First-principles data

Q: What does vdW-DF-cx give for LaCoIr in Imma?
A: The mean atomic volume is 17.1 A^3/atom.

Task: estimate the DFT (PBEsol) result for RbZnInAs2 in C2/m.
Answer: mean atomic volume 28.5 A^3/atom

Q: What does DFT (PBEsol) give for ordered Hf0.2Ti0.8C in C2/m?
A: The mean atomic volume is 10.4 A^3/atom.

Q: What does r2SCAN+D3(BJ) give for GeGaBiS in P3m1?
A: The mean atomic volume is 26.5 A^3/atom.